Calculated properties

RPBE predicts that a neutral Sb vacancy (V_Sb) (site 2 of 2) in ordered InP0.6Sb0.4 (space group Cm, no. 8) (30-atom simulation cell) has a computed E_LUMO − E_HOMO of 0.000 eV.
DFT (PBEsol) predicts that the (100) surface of CsKH2F4 (space group I422) (8.9 Å film) (remark: doubtful: the cells may differ in a second way, such as a distortion that only some of them made, so their differences needn't come from the stated change) has a smallest interatomic separation of 1.097 Å.
DFT (PBE) gives the (11-20) facet of Al2NP (space group R3m, no. 160) (5.2 Å slab) a computed VBM–CBM gap of 0.80 eV.
DFT (PBEsol) gives the (010) surface of HfWO4 (space group Cmmm) (10.4 Å film) a density of states within about 0.2 eV of the Fermi energy of 0.669 states/eV per atom.
PBE+D3(BJ) gives neutral antisite S on the Sn sublattice (S_Sn) in S3SeSnTi (space group P3m1, no. 156) (24-atom simulation cell) a mean radial displacement of the defect's first coordination shell (positive outward) of -0.090 Å and a max. displacement of host atoms of 0.111 Å.
r2SCAN meta-GGA gives the (11-20) surface of Hg3S2Te (space group P3m1) (6.6 Å film) an ionization potential (IP) of 5.53 eV.
PBEsol+D3(BJ) gives the (111) facet of Cs2SnI6 (cesium tin(IV) iodide) (space group Fm-3m, no. 225) (6.7 Å slab) (remark: doubtful: it includes the strain energy of another functional's geometry) a surface energy per unit area of 0.19 J m⁻².
rev-vdW-DF2 predicts that P replacing Te (P_Te) (site 3 of 4) in hexagonal GST-147 (substitution level 1/21) has a substitution energy E_sub of 0.93 eV.
PW91 gives a neutral Ta vacancy in TaNbO5 (space group Pmc21) (28-atom cell) a net μ_spin per cell of 5 μB and a maximum local spin moment of 1.391 μB.
PBE0@PBE gives the (110) surface of 3C-SiC (space group F-43m) (9.3 Å film, hydrogen-capped) a computed VBM–CBM gap of 3.61 eV. When bulk SiC (β, sphalerite, F-43m) is measured, the band gap is 2.3 eV (298 K).
PET-OMat-S (machine-learned potential) predicts that ordered In0.5Ga0.5B3Sb4 (space group Amm2, no. 38) has an E_form of 0.39 eV atom⁻¹.
DFT (PBE) predicts that the (010) facet of ordered Sc0.75In0.25N (space group C2/m, no. 12) (8.0 Å slab) has an ionization potential (IP) of 3.78 eV.
r2SCAN meta-GGA predicts that W4FeCoB4 (tungsten iron cobalt boride) (space group C2/m, no. 12) has a density of states within about 0.4 eV of the Fermi energy of 0.494 states/eV per atom and a ΔH_mix relative to W2FeB2 (Immm) and W2CoB2 (Immm) of 0.901 meV atom⁻¹.
r2SCAN meta-GGA predicts that neutral antisite Mo on the Re sublattice (Mo_Re) (site 2 of 2) in Re3MoO12 (rhenium molybdenum oxide) (space group P4/mmm, no. 123) (vs. pure elements, 32 atoms/cell) (remark: doubtful) has an energy of formation of -1.66 eV.
DFT (PBEsol) gives the (11-20) facet of CPV2 MAX phase (space group P63/mmc, no. 194) (6.1 Å slab) a density of states within about 0.2 eV of the Fermi energy of 0.840 states/eV per atom.
SCAN gives Li4SrN2 (lithium strontium nitride) (space group I41/amd, no. 141) an electron effective mass m* of 0.30 mₑ.